{"formula": "In₃BN₂P₂", "sg": "P4̄m2, tetragonal", "case": "biaxially strained by -1.5% in the (001) plane", "xc": "r2SCAN+SOC", "density of states within about 0.2 eV of the Fermi energy [states/eV per atom]": 0.112, "E_strain [meV per atom]": 3.907, "mean in-plane stress σ∥ (positive = tensile) [GPa]": -2.517}
{"formula": "CaMnAs", "sg": "P4/nmm", "case": "on the lattice of BaMnAs", "xc": "rVV10", "average nearest-neighbour interatomic distance [Å]": 2.673, "average nearest-neighbor distance at the 12-coordinate Ca site [Å]": 3.405}
{"formula": "Ti₂HfN₃", "sg": "Immm, orthorhombic", "xc": "optB88-vdW", "density of states within about 0.2 eV of the Fermi energy [states/eV per atom]": 0.423}
{"formula": "Al₄N₃P", "sg": "Pmm2, orthorhombic", "xc": "r2SCAN", "enthalpy of formation [eV atom⁻¹]": -1.18}
{"formula": "PbGeSn₂S₃Se", "sg": "Pm, monoclinic", "xc": "PBEsol", "B0 [GPa]": 47}
{"formula": "Al₅Si", "sg": "P6̄2m, hexagonal", "xc": "r2SCAN", "remark": "doubtful", "Drude plasma frequency for light polarized along c [eV]": 11.73, "ρλ product along [001] [10⁻¹⁶ Ω m²]": 5.368}
{"formula": "K₂CaPbO₄", "sg": "P2/m, monoclinic", "xc": "mBJ", "CBM effective mass [m_e]": 0.60}
{"formula": "LiYRhBi", "sg": "F4̄3m, cubic", "xc": "PET-MAD-S 1.6 (machine-learned potential)", "remark": "without LO-TO splitting", "maximum zone-center phonon frequency (no LO-TO splitting) [cm^-1]": 300}
{"formula": "RbC", "sg": "Immm, orthorhombic", "xc": "DD-r2SCANH", "calculated E_gap [eV]": 6.25}
{"formula": "CoNiCuSn₂", "sg": "P3m1, trigonal", "case": "(112̄0) in-plane biaxial strain of +2%, no out-of-plane cell relaxation", "xc": "HISS", "density of states within about 0.2 eV of the Fermi energy [states/eV per atom]": 0.366, "E_strain [meV per atom]": 11.68, "mean in-plane stress σ∥ (positive = tensile) [GPa]": 5.763}
{"formula": "TiTaSi₂", "sg": "Pmc2₁, orthorhombic", "xc": "HSE06", "remark": "doubtful: it includes the strain energy of another functional's geometry", "enthalpy of formation [eV atom⁻¹]": -0.68}
{"formula": "YScZnAg", "sg": "P4mm", "xc": "r2SCAN", "product of resistivity and electron mean free path in the ab plane [10⁻¹⁶ Ω m²]": 12.59, "ρλ product along [001] [10⁻¹⁶ Ω m²]": 27.83}